| Crystal | Symmetry | Functional | Remark | Highest optical phonon frequency at Γ [cm⁻¹] |
|---|---|---|---|---|
| Ti2FeCoSb2 | R3m | PET-OMat-S (machine-learned potential) | without LO-TO splitting | 272 |
| ScTiP | P4/nmm | PET-OMAD-S (machine-learned potential) | without LO-TO splitting | 355 |
| BaScAuS₃ | Cmcm | PBEsol | without LO-TO splitting | 325 |
| Cu₂SnS₂Se | Cmc2₁ | PET-OMat-S (machine-learned potential) | without LO-TO splitting | 321 |
| MgLaSn | I4/mmm | PBEsol | without LO-TO splitting | 221 |
| Ti₂Ag₃ | P4/nmm | PBEsol | without LO-TO splitting | 286 |
| Mn₂Fe₅Co | P-6m2 | MACE-MPA-0 (machine-learned potential) | without LO-TO splitting | 253 |
| MgLa2Pt2Al3 | Cm | PET-MAD-S 1.6 (machine-learned potential) | without LO-TO splitting | 310 |
| InAu₂SnBi | C2/m | PBEsol | without LO-TO splitting | 163 |
| NbCu₂ | P6₃/mmc | PET-MAD-S 1.6 (machine-learned potential) | without LO-TO splitting | 331 |
| Ca₂AgAuAs₂ | P-6m2 | PBEsol | without LO-TO splitting | 230 |
| ZnSiO₃ | Pnc2 | SevenNet-l3i5+D3(BJ) (machine-learned potential) | without LO-TO splitting | 790 |